Compound; Symmetry; Case; Method; Remark; Result
gaseous TiMeCl3; -; name: trichloro(methyl)titanium; CCSD(T)//ωB97X-D3(BJ); not checked against measurements; "ionization energy without geometry relaxation 10.77 eV; adiabatic IE 9.88 eV; EA (vertical) 1.66 eV; electron affinity (adiabatic) 2.17 eV; anion vertical detachment energy 2.61 eV"
α-cristobalite SiO2(101) surface with 4.9 single silanol groups per nm²; -; "Ga atom (in C2H6GaO3; bonded to 2 C, and to 2 O of the surface) of the adsorbed product of the step O-GaMe2* + O3 → O-GaMe(CH2-OOOH)* (earlier: GaMe3 binds at O-H and loses Me as CH4), coverage 0.61 per nm²"; r2SCAN ΔSCF on r2SCAN+rVV10 geometries; "not checked against measurements; the product may have lower forms"; "XPS shift ΔEB of Ga 2p3/2 relative to Ga with 3 C neighbours in trimethylgallium vapour 0.18 eV; initial-state part of the Ga 2p3/2 shift (relative to Ga bonded to 3 C in gaseous GaMe3) 0.75 eV; final-state (screening) part of the Ga 2p3/2 shift (relative to Ga bonded to 3 C in gaseous GaMe3) -0.57 eV"
trifluoroacetylacetone (enol) adsorbed on bare RuAl(110); -; coverage 1.00 per nm², intact; r2SCAN+rVV10; -; "sum of the net atomic Bader charges over the adsorbate -1.22 e; work function change upon adsorption -0.13 eV"
gas-phase reaction Ga(OEt) → Ga(OH) + C2H4; -; -; ωB97M-V//PBE0-D3(BJ); not checked against measurements; "enthalpy of reaction at 298 K 50.7 kJ/mol; Gibbs free energy of reaction at 298 K and 1 bar 8 kJ/mol; Gibbs free energy of reaction at 500 K and 1 bar -23 kJ/mol; Gibbs free energy of reaction at 700 K and 1 bar -55 kJ/mol"
OH on Se's site in free-standing monolayer 2H-WSe2; -; -; rev-vdW-DF2; such values missed their lab check; "(1+/0) thermodynamic transition level above the valence band edge 1.01 eV; (1+/0) thermodynamic transition level below the conduction band edge 0.59 eV; ε(+1/0) vs. vacuum -4.30 eV; (0/1-) thermodynamic transition level above the valence band edge 1.55 eV; (0/1-) thermodynamic transition level below the conduction band edge 0.05 eV; ε(0/-1) vs. vacuum -3.76 eV"
HfSiO4; I41/amd; N on O's site, charge 0, spin 1/2, about Cs symmetry, nucleus: O with 1 Si at 1.63 Å and 2 Hf at 2.11 to 2.28 Å, 2.82 Å from the atom with the most spin, mean of 2 alike; r2SCAN on HSE06 geometries; in a test radical the isotropic part was over 25% off the all-electron value; "¹⁷O isotropic hyperfine coupling constant -9.10 MHz; ¹⁷O axial hyperfine parameter b with A∥ = a + 2b -4.29 MHz"
H_i defect in amorphous In-Ga-Zn oxide, cation ratio In:Ga:Zn = 5:1:3; -; 168-atom sample no. 2, Fermi level at the conduction band minimum, against ½H2; DFT (r2SCAN); "a learned potential made the glass; the activation energy is too high, to judge by measurements"; ΔEf(min) + ΔEm(long-range) for charge state +1 -0.13 eV
clean amorphous InGaZnO4 surface; -; "surface Ga atom (bonded to 3 O, and to Cl of the adsorbate; 1.1 Å below the adsorbate-free surface's top heavy atom) beside reacted Si2Cl6 (split into Cl5Si2 (on O and Zn) and Cl (on Ga)), coverage 0.86 per nm²"; r2SCAN ΔSCF on r2SCAN+rVV10 geometries; "its lab check passed, but had no case like this; one small patch, and a learned potential made the glass; other products may be lower"; "binding energy offset of the gallium 2p3/2 photoemission peak from the substrate's own peak 0.71 eV; initial-state part of BE(Ga 2p3/2) − BE(substrate Ga 2p3/2) 0.44 eV; ΔBE_final(Ga 2p3/2) vs. substrate peak 0.27 eV"
Al; Fm-3m; Ge on Al's site; DFT (PBEsol); this method missed its lab check; "Ω_rel 1.8 Å3; rate of change of formation energy with (111) in-plane biaxial tensile strain -10 meV/%; dE_f/dε (uniaxial stress ∥ [100], tensile ε > 0) -3 meV/%"
interstitial C at the 52.2° Σ75 asymmetric GB in bcc Mo with (3 -4 0)/(2 -11 10) planes; -; site ranked 57 of 140 from the most stable by a learned potential, 0.67 solute atoms per nm²; DFT (PBEsol); not checked against measurements; solute segregation energy with respect to the most stable solute site in bulk Mo (negative for attraction) -1.15 eV
a free-standing (101) film of 8 cation layers cut from polar orthorhombic (Pca21) Hf0.5Zr0.5O2; -; polar axis c, Hf and Zr in alternate planes, with 1 × (O replaced by N on the positive face and O replaced by F on the negative face) per 37 Å² cell; r2SCAN+rVV10; not checked against measurements; "mean metal–ligand bond distance ⟨d⟩ in metal layer 1 numbered from the positive polar face 2.052 angstrom; mean metal–ligand bond distance ⟨d⟩ in metal layer 2 numbered from the positive polar face 2.131 angstrom; mean metal–ligand bond distance ⟨d⟩ in metal layer 3 numbered from the positive polar face 2.151 angstrom; mean metal–ligand bond distance ⟨d⟩ in metal layer 4 numbered from the positive polar face 2.137 angstrom; mean metal–ligand bond distance ⟨d⟩ in metal layer 5 numbered from the positive polar face 2.135 angstrom; mean metal–ligand bond distance ⟨d⟩ in metal layer 6 numbered from the positive polar face 2.138 angstrom"
Si(CH3)3(OCH3)···cyclo[OSiH2OSiH2] reactant complex leading to Si(CH3)3(OSiH2OSiH2OCH3) in the gas phase; -; "singlet; second reactant: a molecular model of a siloxane ring of two Si; surface modeled: silica"; r2SCAN-D4//ωB97X-D3(BJ); not checked against measurements; 298 K enthalpy referenced to the isolated reactants -28.6 kJ/mol